The (110) surface of RuNi4Al5 (P4/mmm) (d_slab = 8.2 Å) was studied in DFT (r2SCAN), where its surface energy γ equals 1.86 J/m^2. Within hybrid DFT (HSE06), the (100) surface of CrB-type scandium monosilicide (Cmcm) (d_slab = 5.9 Å) is found to have a D(E) averaged from about 0.2 eV below to about 0.2 eV above EF of 0.831 states/eV per atom. Ti13Mo13Si2C24 (P1) (far configuration) was studied in r²SCAN+SOC (remark: doubtful: the cells may differ in a second way, such as a distortion that only some of them made, so their differences needn't come from the stated change), where its D(E) averaged from about 0.4 eV below to about 0.4 eV above EF equals 0.112 states/eV per atom. Within DFT (r2SCAN), the (001) surface of Ta4In (I4/m) (5.2 Å film) (remark: doubtful) is found to have a D(E) averaged from about 0.2 eV below to about 0.2 eV above EF of 0.952 states/eV per atom. Within DFT (r2SCAN), the (110) surface of SrLa5In4 (P4/mmm) (5.5 Å film) is found to have a mean nearest-neighbour (NN) spacing of 3.400 Å, a height difference between the highest and lowest nuclei in the film of 3.362 Å and a closest atom–atom distance of 3.303 Å. Within DFT (r2SCAN), an isolated sheet of GeTiSe3 (R-3) (1 ML) (remark: doubtful) is found to have a work function φ of 4.87 eV. The (110) surface of Ca2Ti2SnO8 (C2/m) (d_slab = 10.5 Å) was studied in vdW-DF2 (remark: doubtful: it includes the strain energy of another functional's geometry), where its surface energy γ equals 0.88 J/m^2. A Ca atom occupying a Pt lattice site (Ca_{Pt}) in Ti3Pt (Pm-3n) (substitution level 1/8) was studied in DFT (PBEsol), where its substitution energy equals 5.65 eV.